NaBiTe2(110) surface in Fd-3m by r²SCAN+rVV10 -> surface energy σ 0.48 J/m^2
RuOBr2 in Immm by vdW-DF-cx -> theoretical density 5.66 g/cm3, E_hull (compound itself excluded from the hull) 5 meV atom⁻¹, density of states at the Fermi energy 0.26 per eV per atom
BaAgTiNbO6 in F-43m by hybrid DFT (HSE06) -> calculated smallest direct gap 2.89 eV, calculated fundamental gap including spin–orbit effects 2.79 eV, theoretical density 6.43 g/cm3, E_hull (compound itself excluded from the hull) 74 meV atom⁻¹
Re2MnCuSi5 in Imm2 by DFT (r2SCAN) -> incompressibility 241 GPa
Tl2HgS4 in P-42m by r²SCAN+rVV10 -> V/N 26.3 A^3/atom
Al4C2SeS in I-4 by DFT (r2SCAN) -> a-axis lattice thermal conductivity at 300 K (r2SCAN, phonon BTE) 32.61 W/mK, r2SCAN lattice thermal conductivity κL in the b direction at 300 K from the phonon Boltzmann equation 32.61 W/mK, phonon thermal conductivity along the c axis at 300 K from r2SCAN Boltzmann transport calculations 34.96 W/mK, phonon mean free path at 50% cumulative lattice thermal conductivity at 300 K (BTE, r2SCAN) 160.4 nm, mean κ_lat at 300 K with no phonon–isotope scattering (r2SCAN phonon BTE) 35.89 W/mK, fractional four-phonon contribution to the inverse lifetime of heat-carrying phonons at 300 K from Boltzmann transport theory at the r2SCAN level 3.6 %
BaIrO3 in C2/c by Meep, on r²SCAN -> image contrast of the mask's dense lines 100 %, mask's best-focus shift between two pitches 11.2 nm
Ba2MoO5 in Pna21 by DFT (r2SCAN) -> highest piezoelectric coupling k² for thickness-longitudinal vibration 18.7 %, maximum longitudinal piezoelectric coefficient d33 27.7 pC/N, e33,max 2.67 C/m2, maximum effective transverse piezoelectric coefficient e31,f 1.16 C/m2, largest g33 over all crystal orientations 78.4 mV m/N, (e31,f²/ε)_max 5.1 GPa
Ba2Pd2Au in Cmcm by DFT (r2SCAN) -> V/N 28.9 A^3/atom
NaPt2S3 in R-3m by Meep, on r²SCAN with the gap of HSE06 -> wire-grid polarizer extinction ratio at 193 nm 48.6 dB, wire-grid transmittance T at λ = 193 nm 28 %
Ti7Si4N13 in R-3m by DFT-PBEsol -> net magnetization 0.00 μB per atom
AuSi in Pmma by Meep, on r²SCAN -> wire-grid polarizer extinction ratio at 365 nm 34.7 dB, wire-grid transmittance T at λ = 365 nm 63 %
ZrMo2O8 in C2/m by r²SCAN+rVV10 -> E_form -2.54 eV atom⁻¹
Mg2HfB6 in P6/mmm by DFT (r2SCAN) -> ρph(300 K) along the best-conducting direction (r2SCAN) 7.66 micro-ohm cm
CrGe2 in I4/mmm by DFT (r2SCAN) -> theoretical density 7.11 g/cm3, E_hull (compound itself excluded from the hull) 212 meV atom⁻¹, energy of cohesion 3.54 eV atom⁻¹, density of states at the Fermi energy 0.47 per eV per atom
NaSc4B4O2N in P-3m1 by DFT (r2SCAN) -> theoretical density 3.74 g/cm3, E_hull (compound itself excluded from the hull) 70 meV atom⁻¹, energy of cohesion 6.15 eV atom⁻¹, density of states at the Fermi energy 0.19 per eV per atom
KBa2SrTi2Ta2O12 in R-3m by DFT (r2SCAN) -> theoretical density 6.78 g/cm3, E_hull (compound itself excluded from the hull) 3 meV atom⁻¹, energy of cohesion 6.57 eV atom⁻¹, density of states at the Fermi energy 0.12 per eV per atom
IrTaO4 in I41md by r²SCANh -> calculated smallest direct gap 2.22 eV, calculated fundamental gap including spin–orbit effects 2.11 eV, theoretical density 10.73 g/cm3, E_hull (compound itself excluded from the hull) 60 meV atom⁻¹
Zn(NH2)F in Pna21 by DFT (r2SCAN) -> dh 12.5 pC/N, lowest eigenvalue of the piezoelectric strain tensor d_3jk (field along polar axis 3) -7.5 pC/N, maximum shear piezoelectric coefficient 22.7 pC/N, highest piezoelectric coupling k² for thickness-shear vibration 14.4 %
Al3Ti4Ta2NbO20 in C2/m by DFT (r2SCAN) -> net magnetization 0.00 μB per atom
InS in P2/m by DFT (r2SCAN) -> modulus of elasticity in shear 18 GPa, elastic modulus 44 GPa
Si2C3H6 in Fd-3m by hybrid DFT (HSE06) -> calculated bandgap energy 3.70 eV
Rb4Pt3S5(0001) surface in P63/mcm by DFT (r2SCAN) -> IP 2.57 eV
LaPd4Au(100) surface in F-43m by DFT (r2SCAN) -> surface energy σ 1.30 J/m^2